| Compound | Symmetry | Case | Method | Remark | Result |
|---|---|---|---|---|---|
| (10-10)-oriented YKTe2 surface | #166 | 5.1-Å-thick slab | r²SCAN | - | ionization energy 4.1 eV |
| PtAg3 | Pm-3m | Re substituting for Ag, 1 in 24 | r2SCAN+SOC | - | substitution energy 2.0 eV |
| copper aluminium diselenide | #5 | - | PET-MAD-S 1.6+D3(BJ) (machine-learned potential) | - | shear modulus (Hill average) 19.10 GPa; Young's modulus (Hill average) 47.87 GPa; Poisson's ratio (Hill average) 0.253 |
| (110)-oriented La3NOS2 surface | #12 | 7.8-Å-thick slab | HISS+SOC | doubtful: it includes the strain energy of another functional's geometry | surface energy 1.1 J/m² |
| (11-20)-oriented Ga2Cu2MgSr surface | #164 | 8.5-Å-thick slab | HSE06 | - | density of states within about 0.2 eV of the Fermi level 0.341 states/eV per atom |
| (100)-oriented In3PtBa surface | #129 | 7.2-Å-thick slab | HSE06 | - | density of states within about 0.2 eV of the Fermi level 0.549 states/eV per atom |
| ZrNiGeAs | #129 | - | HSE06 | doubtful: it includes the strain energy of another functional's geometry | formation energy -0.8 eV per atom |
| CdZn3Hg2S2Se4 | #1 | - | PET-OMat-S+D3(BJ) (machine-learned potential) | - | volume 25 Å³ per atom |
| HgZnSe2 | Pna21 | (100) surface, 7.2 Å film | BLYP+D3 | doubtful: it includes the strain energy of another functional's geometry | surface energy 0.5 J/m² |
| Zn11HfMg | #2 | Al_Zn (next to 10 Zn), 1 out of 22 | PBEsol | - | density of states within about 0.4 eV of the Fermi level 0.231 states/eV per atom |
| In6Pt4Ba | #121 | - | PET-MAD-S 1.6 (machine-learned potential) | - | volume 23 Å³ per atom |
| scheelite-type LuVO4 | I41/a | (101) surface, 4.5 Å film | WC | - | electron affinity 3.3 eV |
| Pt2TiS3Se3 | #8 | neutral V_S (site 1 of 3), 27-atom supercell, referenced to the pure elements | r2SCAN+D3(BJ) | - | formation energy 1.9 eV |
| (100)-oriented Sn2Nb surface | #139 | 9.1-Å-thick slab | HSE06 | - | work function 4.4 eV |
| (111)-oriented In2Y6C surface | #225 | 22.4-Å-thick slab | HISS | - | work function 3.7 eV |
| (10-10)-oriented lead(II) selenide surface | #194 | 10.9-Å-thick slab | r2SCAN+rVV10 | - | surface energy 0.5 J/m² |
| Al2AgCo | #119 | Ni_Co, 1 out of 9 | PET-OMat-S (machine-learned potential) | - | substitution energy -0.4 eV |
| TiTe4 | P4/mcc | (110) surface, 9.1 Å film | r²SCAN | - | electron affinity 4.7 eV |
| (10-10)-oriented Sn2NiPd surface | #164 | 10.4-Å-thick slab | r²SCAN | - | mean distance to the nearest neighbour 2.592 Å; distance between the film's outermost nuclei 9.011 Å; shortest distance between two atoms 2.554 Å |
| GaNiCr4S8 | #119 | Bi_S (next to 3 Cr and 1 Ni), 1 out of 16 | PBEsol | - | density of states within about 0.4 eV of the Fermi level 0.435 states/eV per atom; spin polarisation near the Fermi level 28.99 %; net spin moment of the cell 20.87 μB; largest spin moment on one atom 2.703 μB |
| Ga9Cu2Ca3 | #71 | - | PBEsol | - | density of states within about 0.4 eV of the Fermi level 0.273 states/eV per atom; shear modulus (Hill average) 36.76 GPa; Young's modulus (Hill average) 92.70 GPa; Poisson's ratio (Hill average) 0.261 |
| ordered Mg0.5Cd0.5Se | #8 | - | r²SCAN | - | mean distance from Cd to its 4 nearest neighbours 2.658 Å |
| GaTi2C MAX phase | - | Cu_Ga, with 12.5% copper | PBEsol | - | density of states within about 0.4 eV of the Fermi level 0.479 states/eV per atom |
| (100)-oriented KCsS surface | #129 | 15.1-Å-thick slab | HSE06 | - | mean distance to the nearest neighbour 3.184 Å; distance between the film's outermost nuclei 13.39 Å; shortest distance between two atoms 3.015 Å |